Formula	System	Theory	Remark	Result
ordered W0.5Mo0.5Se1.5Te0.5	2D sheet	DFT-PBE	doubtful	IP 5.26 eV
Al2O3	(100) surface slab, thickness ≈ 12 Å, Ga substituted for the outermost Al	HSE06@PBE	-	computed bandgap 5.29 eV